Formula; Symmetry; Case; Method; Remark; Result
the reaction Ru(chd)(CO)3* → Ru(chd)(CO)2* + CO* on Ru(10-15) precovered with 1.2 chd per nm²; -; 1.69 nm² cell, chd: 1,3-cyclohexadiene; rev-vdW-DF2; -; "length of the breaking Ru-C bond in the transition state 2.48 Å; imaginary frequency of the transition state (magnitude, rigid slab) 171 cm-1; q_Bader(ads) at the TS -1.73 e; zero-point energy correction to the forward activation energy 0.03 eV"
O vacancy plus N close to the interface between amorphous SiO2 and β-phase Ga2O3(-201); -; at a depth of 1.0 Å inside the β-Ga2O3, measured from interface 1; HSE06; "one site in one model; shallow levels aren't counted; the passivant doesn't stay bonded at the defect; includes a wider rearrangement of the stack; a more oxidized form may be more stable"; "stable charge state at E_F = VBM of β-Ga2O3 5 e; stable defect charge with Fermi energy at the conduction band bottom of β-Ga2O3 -1 e"
reaction in which H2O2 in water oxidizes the germanium–silicon bond of the SiGe model cluster GeH(GeH3)(SiH3)-SiH3; -; 3 further explicit waters, etchant at 1 mol/L, a second alternative to the lowest path found, one-step oxidation; LC-ωPBE-D3(BJ)/SMD//B3LYP-D4; "this method missed its lab check; ωB97M-V's barriers for Ge and SiGe are far above those from measured etch rates"; Gibbs energy of activation at 25 °C taken as the largest increase from the reactants or any preceding minimum 159.7 kJ mol⁻¹
α-cristobalite SiO2(101) surface with 4.9 single silanol groups per nm²; -; "band of the O-H stretch of OH bonded to Hf (the 2nd highest in wavenumber of 3 such; one mode per cell) at the reacting site before the step Hf-O-H* + InMe3 → Hf-O-InMe2* + CH4 (earlier: HfCl4 binds at O-H and loses Cl as HCl, then H2O replaces the grafted group's Cl with OH, releasing HCl (three times)), A_cell = 1.6 nm²"; r2SCAN+rVV10; such values missed their lab check in r2SCAN+rVV10; "harmonic frequency 3852 cm-1; 0→1 transition wavenumber (Morse oscillator estimate) 3667 cm-1; harmonic wavenumber after deuteration (H → D) 2806 cm-1"
B1-phase Al0.75Sc0.25N with Mg occupying 8.33% and Zr occupying 8.33% of cation sites; -; stress-free, Al28Sc12Zr4Mg4N48 SQS supercell, one configuration; r2SCAN+rVV10; -; "effective coordination number (ECN) of Zr 5.9; mean bond length of zirconium atoms 2.168 Å; effective coordination number (ECN) of N 5.7; mean bond length of nitrogen atoms 2.110 Å"
theta-Al2O3; -; bromine hopping between interstitial positions, path: the lowest for long-range travel along one line, charge +1; r²SCAN; "a rival form or path lies close; not checked against measurements"; "migration barrier at a hydrostatic volumetric strain of -1.5% 0.318 eV; migration barrier at a hydrostatic volumetric strain of +1.5% 0.248 eV; migration barrier E_m (ε_biaxial = -2%, (001) plane) 0.701 eV; migration barrier E_m (ε_biaxial = +2%, (001) plane) 0.031 eV; E_m under [100] uniaxial stress at -1% strain 0.334 eV; E_m under [100] uniaxial stress at +1% strain 0.237 eV"
AlH(CH3O)(CH3)···CH3OH precursor complex on the gas-phase protolysis pathway to AlH(CH3O)2 + CH4; -; spin singlet; ωB97X-D3(BJ); -; "distance between the Al and C atoms whose bond is broken in the reaction 1.96 Å; Mayer bond order of the reaction's scissile Al–C bond 1.06; distance between the H and O atoms whose bond is broken in the reaction 0.98 Å; Mayer bond order of the reaction's scissile H–O bond 0.91; Al–O distance (bond formed in the reaction) 1.98 Å; Mayer bond order of the Al–O bond formed in the reaction 0.47"
wurtzite AlN; P63mc; Hf on Al's site next to a vacancy of N, net spin 1 μB at charge -1 and 0 μB at charge -2; DD-r2SCAN; such values missed their lab check; emission linewidth at 0 K for hole capture by the -2 charge state 0.51 eV